First-principles data

crystal  functional  remark  ΔE_sub of Ta relative to the most stable Ta state there [eV]  relative stability of the Ta_Rh–V_Rh pair (energy above the most stable Ta state there) [eV]  Ta interstitial(cy) energy relative to the Ta ground-state configuration there [eV]
Ta diffusion along the Σ5 (210)[001] symmetric tilt grain boundary in fcc Rh  DFT-r2SCAN  this method missed its lab check  0.00  1.02  1.09